Cu$_9$Al$_4$ (space group No. 215), neutral Al vacancy (11-fold site), 52-atom host supercell, Al-rich regime
functional: vdW-DF3-opt1
remark: doubtful
E$_{form}$: 2.22 eV

La$_3$LuO$_6$ (space group No. 6), neutral La vacancy (site 2 of 3), 30-atom supercell, referenced to the pure elements
functional: optB86b-vdW
remark: doubtful: it includes the strain energy of another functional's geometry
E$_{form}$: 12.37 eV